DFT results

revPBE run on In2Ga2AsN3 (Pm, #6) (remark: doubtful: it includes the strain energy of another functional's geometry) finished: enthalpy of mixing ΔH_mix from the Pmc21 end members InGaN2 and InGaAs2 = 220.7 meV atom⁻¹
GGA-PBEsol run on Sc2YInAl2N6 (P1), neutral Y-on-Sc antisite (site 2 of 2), 36-atom cell, from the pure elements (remark: doubtful: it includes the strain energy of another functional's geometry) finished: formation energy = 0.3 eV
r2SCAN+rVV10 run on Ge2SiN4 (Cc, #9), neutral interstitial H atom, 28-atom supercell, elemental reference states (remark: doubtful: it includes the strain energy of another functional's geometry) finished: formation energy = 2.5 eV
MACE-MPA-0 (machine-learned potential) run on T′-La2CuO4(100) surface, d_slab = 10.0 Å finished: surface energy per unit area = 0.9 J/m2
DFT-LDA run on intermetallic Hf2MnCo(110) surface (P4/mmm, #123), d_slab = 6.6 Å (remark: doubtful: it includes the strain energy of another functional's geometry) finished: surface energy per unit area = 2.8 J/m2
PW91 run on scheelite-type BaWO4(001) surface, d_slab = 6.5 Å finished: ionisation energy = 6.9 eV
HSE06@PBE run on ordered W0.5Mo0.5O3 (Pmc21, #26) finished: theoretical band gap = 3.0 eV
rev-vdW-DF2 run on ordered W0.5Mo0.5Te2 (P-6m2, #187), vanadium on the W site, 1/4 substitution finished: substitution energy = -0.5 eV
PW91 run on niobium nickel silicide (Nb4NiSi) (P4/mcc, #124) finished: mean density of states in a window of roughly ±0.4 eV centred on EF = 0.867 states/eV per atom
GGA-PBEsol run on intermetallic NaLi6Sc(10-10) surface (R-3m, #166), d_slab = 5.8 Å finished: surface energy per unit area = 0.4 J/m2
HSE06@PBE run on barium mercury oxide (BaHgO2) (R-3m, #166), (11-20) slab, d_slab = 6.3 Å finished: theoretical band gap = 3.4 eV
SevenNet-0 (machine-learned potential) run on ordered W0.5Mo0.5Si2 (Imma, #74) finished: cell volume per atom = 14 A^3/atom